First-principles data

[r2SCAN+D3(BJ)] monoclinic Ga₂Ge₂TeS (space group No. 10): effective mass of electrons = 0.15 mₑ
[DFT (r2SCAN)] trigonal Al₂SiGeO₆ (space group No. 157): bulk modulus B = 154 GPa
[HLE17] cubic GdAuCu₄ (space group No. 216): electronic DOS in a window of about ±0.4 eV centered on the Fermi energy = 1.135 states/eV per atom, spin polarisation near the Fermi level = -67.75 %, largest local magnetic moment (spin contribution) = 6.596 Bohr magnetons
[TASK] trigonal Ca₂CdI₆ (space group No. 162), two-dimensional crystal, 4-layer (remark: doubtful: the result may owe much to the strain of another method's geometry): ionization potential = 7.05 eV
[HSE12s] tetragonal Mg₃ZrIr₄ (space group No. 123), neutral vacancy on the Mg sublattice (V_Mg) (site 1 of 3), 32 atoms/cell: electronic DOS in a window of about ±0.4 eV centered on the Fermi energy = 0.336 states/eV per atom
[DFT-PBEsol] tetragonal BaCa₄Zn (space group No. 123): E_f = -0.04 eV per atom
[LAK] triclinic Mo₂RuTe₄ (space group No. 2), (010)-oriented surface, 13.9 Å thick film: electron affinity (EA) = 4.32 eV
[MACE-MPA-0 (machine-learned potential)] hexagonal NdPtIn (space group No. 189), (101̄0)-oriented surface, 6.5 Å thick film: E_surf = 1.00 J/m2
[DFT-PBEsol] rhombohedral RhNiCu₂ (space group No. 166), (112̄0)-oriented surface, 6.4 Å thick film: vacuum work function = 4.61 eV
[DFT (LDA)] elpasolite Cs₂NaBiF₆ (space group No. 225), neutral vacancy on the Cs sublattice (V_Cs), 30 atoms/cell: total spin moment m_s of the cell = 1 Bohr magnetons, largest local magnetic moment (spin contribution) = 0.086 Bohr magnetons
[r2SCAN+SOC] HfGe5N8 (space group R-3m), neutral H interstitial, 28-atom cell, from the pure elements: ΔE_f = 1.51 eV
[rVV10] U4ReOsAl6 (space group P-3m1), (10-10) surface, 4.5 Å film (remark: doubtful: it includes the strain energy of another functional's geometry): E_surf = 1.68 J/m2
[DFT (r2SCAN)] orthorhombic Fe₂Ni (space group No. 62), (001)-oriented surface, 11.3 Å thick film: vacuum work function = 4.16 eV
[r2SCAN+rVV10] tetragonal Pb₃SnSe₄ (space group No. 139), (100)-oriented surface, 6.1 Å thick film: calculated min. direct gap = 1.436 eV
[r2SCAN+rVV10] triclinic Co₂S₂₅ (space group No. 1), two dopants in close proximity (remark: doubtful: it includes the strain energy of another functional's geometry): energy of the pair relative to the two isolated defects = -1.362 eV
[DFT-PBEsol] tetragonal ScRh₂Si₂ (space group No. 139), (100)-oriented surface, 5.9 Å thick film: vacuum work function = 4.53 eV